Simulation summary

With r²SCAN with a full core hole, we obtain for an O atom (neighbours In at 2.06 Å (which has 5 O), In at 2.07 Å (6 O), In at 2.15 Å (6 O)) in amorphous oxide of In and Zn in the atomic ratio 5:1 (pristine structure from quench run 7, 1 eV line broadening, absolute energy scale set by the measured peak of ZnO) (remark: not checked against measurements; a learned potential made the glass) a maximum cross-section σ_max of the 1st of 3 O K-edge absorption peaks of 1.20 Mb, a X-ray absorption cross-section σ at the 2nd of 3 O K-edge peaks of 0.71 Mb and an O K-edge XAS peak height (absolute cross section, 3rd of 3 peaks) of 0.61 Mb.